Computed values

crystal  space group  system  method  remark  γ_surf [J m-2]
MgHgSnSiP4  I-4  (211) surface  r2SCAN  -  0.76
AlCrO₃  C2/c  (221̄) surface  r2SCAN+U  may be polar  1.59
CaPd₆Sb₄  P6̄m2  (202̄1) surface  r2SCAN  -  0.74
CoGa  P2₁  (012) surface  r2SCAN  -  1.59
BiScO4  I41md  (112) surface  r2SCAN  may be polar  1.26
Cu₂BeSiTe₄  I4̄  (110) surface  r2SCAN+rVV10  -  0.64
CdSnGeAsP  P1  (120) surface  r2SCAN  may be polar  0.71
Ta₅Ge₃  I4/mcm  (111) surface  r2SCAN  -  2.16
Y₃Zn₄Si₄  Immm  (110) surface  r2SCAN  -  0.99
NdRhCu  Imma  (101) surface  r2SCAN  perhaps lowered by a distortion  1.36
ZrNbN  P4/nmm  (210) surface  r2SCAN  -  2.19
Hg₅O₄Br₂  Ibam  (130) surface  r2SCAN  -  0.31
antiperovskite Y₃InC  -  (210) surface  r2SCAN  -  1.56
monoclinic Cu₂SiS₃  -  (133̄) surface  r2SCAN  may be polar  0.50
RbN3  P4/mmm  (110) surface  r2SCAN  -  0.15
InSbSe₃  P2₁/m  (101) surface  r2SCAN+rVV10  -  0.29
Zr5Al2C3  R-3m  (10-11) surface  r2SCAN  -  2.01
GdFe₄B  P6/mmm  (101̄2) surface  r2SCAN  -  2.30
Mg3HgS4  Pmn21  (110) surface  r2SCAN  -  0.50
MnAs₂O₆  P3̄1m  (0001) surface  r2SCAN  -  0.93
Cu₂CdGeTe₃S  Cm  (101̄) surface  r2SCAN+rVV10  may be polar  0.54
BaMnS₂  Pnma  (011) surface  r2SCAN+rVV10  -  0.66
hexagonal Sb2Te  P-3m1  (01-12) surface  r2SCAN+rVV10  -  0.46
AgMg₂InS₄  Cm  (001) surface, another cut  r2SCAN  -  0.58
Sc₂Ti₂O₇  C2/c  (221) surface  r2SCAN+U+rVV10  -  1.13
V2N  P-3m1  (01-12) surface  r2SCAN  -  2.59
CaHgSi₂P₄  I4̄  (102) surface  r2SCAN  -  0.64
ordered Sn₀.₅Ge₀.₅O₂  I4̄  (100) surface  r2SCAN  -  0.65
CuV₂Te₄  C2/m  (001) surface  r2SCAN  -  0.28
Zr₃SnO₈  P1  (111) surface  r2SCAN  -  1.39
Sc₅GeSe₅  C2/m  (101) surface  r2SCAN  -  0.62
CaMg₈  I4/mmm  (411) surface  r2SCAN  -  0.69